Calculated properties

Q: What does HSE06 hybrid DFT give for H_i near the o-Hf0.5Zr0.5O2(100)/a-SiO2 interface (2.8 Å inside a-SiO2 from interface 2, coordinated by 1 O (q = +1) or by 1 Si and 1 Zr (q = -1)) (remark: one site in one model)?
A: The net spin moment (charge state 0) is 1 μB, the intrinsic atomic orbital (IAO) charge of the H atom (charge state 0) is 0.01 e and the largest Hirshfeld spin of one atom, on H (charge state 0) is 0.90 μB.

Q: What does r2SCAN meta-GGA give for an O atom (bonded to 2 In, 1 Ga and 1 Zn; 3.26 Å from the defect) at an O vacancy (charge 0; the missing O was bonded to 2 In and 1 Ga; nearest metals Ga at 1.5 Å, In at 1.8 Å, Zn at 3.2 Å, In at 3.3 Å and Zn at 3.4 Å) in a-InGaZnO (In:Ga:Zn = 5:1:6) (remark: not checked against measurements; a learned potential made the glass; includes a lasting rearrangement of the glass; with the core hole its sign may differ)?
A: The initial-state O 1s binding-energy shift (relative to its element's mean in the defect-free film) is 0.15 eV and the initial-state O 1s binding-energy shift (relative to the same atom without the defect) is -0.40 eV.

Q: What does ωB97M-V//ωB97X-D3(BJ) give for the gas-phase ion-pair formation e⁻ + Si(nPr)Cl2 → SiCl2⁻ + nPr⁺ (rearranged) + e⁻ (remark: not checked against measurements)?
A: The thermochemical threshold energy at 0 K is 7.79 eV.

Q: What does PBEsol on r2SCAN geometries give for the recoil ejection of SiHF from the surface of HF-modified H:Si0.5Ge0.5(100)-(2×1) (0.8 added HF/nm², originally one H per dimer atom) (SiHF with 2 Si-Si bonds to the surface given a translational kick straight out along the normal, its Si starting 1.47 Å under the highest atom, in a 1.22 nm² cell at 0 K) (remark: not checked against measurements)?
A: The frozen-atom removal energy (to take neutral SiHF far away with every atom frozen) is 4.44 eV.

Q: What does HSE06 ΔSCF give for a Ga atom (bonded to 4 P at 2.36 Å; 2.7 Å into the GaP from the interface) in a stack of GaP grown pseudomorphically on Si(001) (remark: atoms' shifts narrowly missed their lab check; one small model of the interface)?
A: The core-level Ga 2p binding-energy shift (relative to the mean line inside the GaP) is -0.03 eV.

Task: estimate the r2SCAN+rVV10//rev-vdW-DF2 result for the reaction CH2NH2* → CH2NH* + H* on Al/Ir-terminated IrAl(110) (remark: not checked against measurements).
Answer: reaction energy (each species adsorbed separately) -0.30 eV

Task: estimate the HSE06 ΔSCF result for a Si atom (bonded to 1 H at 1.48 Å and 3 Si at 2.34 to 2.38 Å; 0.6 Å into the Si from the interface) in a stack of HfSiO4 on (001) silicon (remark: atoms' shifts narrowly missed their lab check; one small model of the interface; the frozen core made Si's shifts 12% too large in test molecules).
Answer: core-level Si 2p binding-energy shift (relative to the mean line inside the Si) -0.03 eV

Q: What does RPA+rSE@PBEsol//r2SCAN+rVV10 give for HF adsorbed on β-Si3N4(0001) with 6.0 Cl and 6.0 NH per nm² (coverage 0.67 per nm², intact) (remark: not checked against measurements; at best metastable, as a reacted form is lower in r2SCAN+rVV10)?
A: The adsorption energy (negative if bound) is -0.17 eV.

Q: What does DD-PBE0 on HSE06 geometries give for the germanium–hydrogen complex (Ge_Al–H_i) in corundum (Al2O3) (charge -1, spin 1/2, about C3 symmetry, nucleus: Ge with 1 H at 1.48 Å and 3 O at 1.95 Å, part of the defect and with the most spin)?
A: The quadrupole coupling eQVzz/h of ⁷³Ge is 126 MHz and the net spin on the atom (in its Voronoi cell) is 0.478 electrons.

Task: estimate the ωB97M-V//ωB97X-D3(BJ) result for gaseous CH2NMe2 (name: dimethylaminomethyl radical) (remark: not checked against measurements).
Answer: vertical ionization energy 6.31 eV

Q: What does r2SCAN+rVV10 give for RuO4 adsorbed on OH-functionalized 4H-SiC(0001) with one group on each top-layer Si atom (simulation cell cross-section 0.98 nm²) (remark: an electron probably moves on adsorption; on the hexagonally stacked one of this polytype's two terraces)?
A: The shortest distance from the molecule's O to the surface's H is 2.11 Å and the net Bader charge of the adsorbed molecule is -0.02 e.

Q: What does r2SCAN+rVV10 give for perovskite SrHfO3 with 1 Al_Hf and 1 Nb_Hf substitutions in 8 formula units (lowest-energy configuration found, relaxed to zero stress, space group P-1) (remark: not checked against measurements)?
A: The effective coordination number of Hf is 6, the largest displacement of Hf from its ideal site is 0.00 Å, the mean bond length of Nb is 1.991 Å, the shortest bond of Nb is 1.988 Å, the effective coordination number of Nb is 6 and the largest displacement of Nb from its ideal site is 0.00 Å.